Formula, Symmetry, System, measured, Functional, Remark, Result
L12 ZrPt3, No. 221, under biaxial strain of -0.75% in the (001) plane, -, r2SCAN, without LO-TO splitting, highest zone-center phonon 176 cm-1
L12 VRh3, -, uniaxial strain ε = -1.2% along [001], -, HISS, -, lowest optical phonon at the zone centre (negative if imaginary) 136.7 cm⁻¹
cadmium mercury zinc telluride Cd3HgZn2Te6, No. 156, -, -, r2SCAN, -, hole mass (harmonic mean over directions) 0.193 m_e
Fe3Ga intermetallic, No. 71, uniaxial strain ε = +2% along [010], -, HSE06, -, magnetic moment 2.2 μB/atom
Au4AgSn3, Pmm2, "+2% uniaxial strain along [001], other dimensions held", -, rSCAN, -, density of states within about 0.2 eV of the Fermi level 0.374 states/eV per atom
Rb2BiSbO4, C2, -3% uniaxial strain along [100], -, vdW-DF-cx, doubtful: it relaxed to a cell whose proportions differ from the given one's by over 8%, volume 20 Å³/atom
strontium platinum oxide SrPtO3, No. 186, in the unit cell of SrNiO3, -, HSE06, -, mean distance to the nearest neighbour 2.125 Å; mean distance from the Pt site to its 6 nearest neighbours 1.981 Å
ordered Ta0.5Nb0.5N, No. 157, -, -, BEEF-vdW, doubtful, density of states within about 0.4 eV of the Fermi level 0.125 states/eV per atom
scandium titanium indium carbide ScTi2InC, No. 123, -, -, WC, -, density of states within about 0.2 eV of the Fermi level 0.660 states/eV per atom
OsSi4P4, No. 1, "+3% strain along the [010] axis, no transverse cell relaxation", -, PBEsol, -, lowest optical phonon at the zone centre (negative if imaginary) 173.7 cm⁻¹; mean electronic relative permittivity 15.26; long-wavelength refractive index (mean over directions) 3.907
Cu2CdGeTe4, I-42m, -, -, HISS, -, volume 29 Å³/atom
cesium silver iodide CsAgI2, No. 129, -, -, PET-MAD-S 1.6 (machine-learned potential), -, lowest optical phonon at the zone centre (negative if imaginary) 19.45 cm⁻¹
MgZr2Rh intermetallic, No. 99, under 6 GPa, -, HSE06, -, lowest optical phonon at the zone centre (negative if imaginary) 137.7 cm⁻¹
ordered LaGe0.5Si0.5, No. 26, -, -, rev-vdW-DF2, -, calculated band gap 0.0 eV
manganese rhenium gallium silicide MnRe3Ga4Si4, No. 107, "+3% strain along the [110] axis, no transverse cell relaxation", -, r2SCAN, -, calculated band gap 0.2 eV
Al2Ga2P2BiSb, No. 25, -, -, PET-OMAD-S (machine-learned potential), -, bulk modulus 60 GPa
MgScCuZn, F-43m, -, -, HSE06, doubtful: it includes the strain energy of another functional's geometry, formation energy -0.3 eV/atom
Mg4La intermetallic, No. 87, -, -, PBEsol, -, "elastic constant C33 78.55 GPa; elastic constant C44 22.74 GPa; Drude plasma energy (mean over directions) 3.155 eV; Drude plasma energy (in the basal plane) 3.025 eV; Drude plasma energy (along c) 3.400 eV; resistivity times mean free path, ρλ (mean over directions) 21.96 10⁻¹⁶ Ω m²"
KSbS2, No. 15, uniaxial strain ε = +0.75% along [010], -, r2SCAN, -, "energy relative to the unstrained cell 0.068 meV/atom; uniaxial stress, positive in tension 0.086 GPa"
Al3AsSb2, P3m1, -, -, PBEsol, -, electron effective mass 0.10 m_e
SrZrAu2 intermetallic, No. 123, in the unit cell of SrZrPd2, -, MS0, -, density of states within about 0.2 eV of the Fermi level 0.773 states/eV per atom
MnTe, Cmc21, +1.2% biaxial strain in the (100) plane, "unstrained MnTe (NiAs type, P63/mmc): ordered moment = 5 μB (for Mn)", optB88-vdW+U+SOC, -, "largest spin moment on one atom 4.494 μB; largest orbital moment on one atom, in size 0.018 μB"
scandium manganese ruthenium silicide Sc2Mn3RuSi4, No. 21, -, -, r2SCAN, -, magnetic moment 0.8 μB/atom
vanadium tungsten boride VW2B2, No. 127, -, -, r²SCAN-L, -, volume 11 Å³/atom